When SrScIr4 (space group F-43m, no. 216) is calculated with MS2, the density of states within about 0.2 eV of the Fermi energy is 0.864 states/eV per atom.

We ran DFT (PBEsol) on PdNi3Si4 (space group Pm, no. 6) (on the lattice of PdNi3Ge4) and found that its density of states within about 0.2 eV of the Fermi energy is 0.302 states/eV per atom.

When Ga3AlN2As2 (space group P3m1, no. 156) is calculated with DFT (PBEsol), the density of states within about 0.2 eV of the Fermi energy is 0.126 states/eV per atom.

When chromium phosphide (space group F-43m, no. 216) is calculated with DFT (PBEsol), the density of states within about 0.2 eV of the Fermi energy is 0.510 states/eV per atom, the average Fermi velocity is 4.449 10⁵ m/s, the spin polarization near E_F is -17.48 %, the highest spin magnetic moment among all atomic sites is 2.137 μ_B and the relative energy vs. the Pnma polymorph is 786.2 meV/atom.

We ran DFT (PBE) on RuPtNiAl3 (space group P4mm) and found that its density of states within about 0.2 eV of the Fermi energy is 0.294 states/eV per atom, its Drude ħω_p (rms average over x, y and z) is 5.168 eV, its basal-plane Drude plasma energy ħω_p is 5.819 eV, its intraband plasma energy for polarisation parallel to the c axis is 3.521 eV, its orientation-averaged ρλ product is 13.16 10⁻¹⁶ Ω m² and its resistivity–mean free path product in the basal plane is 10.19 10⁻¹⁶ Ω m².

When Hf2V2CN3 (space group C2/m) (+3% biaxial strain in the (100) plane, other dimensions held) is calculated with DFT (PBEsol), the density of states within about 0.2 eV of the Fermi energy is 0.561 states/eV per atom, the energy relative to the unstrained structure is 35.16 meV/atom and the half-trace of the in-plane stress tensor (compression negative) is 17.11 GPa.

When In4NAs3 (space group Amm2) is calculated with DFT (r2SCAN), the density of states within about 0.2 eV of the Fermi energy is 0.132 states/eV per atom.

When TaTi3Si4 (space group Pmmm, no. 47) (+4.5% biaxial strain in the (001) plane) is calculated with DFT (r2SCAN), the density of states within about 0.2 eV of the Fermi energy is 0.547 states/eV per atom, the energy relative to the unstrained structure is 25.76 meV/atom and the half-trace of the in-plane stress tensor (compression negative) is 6.225 GPa.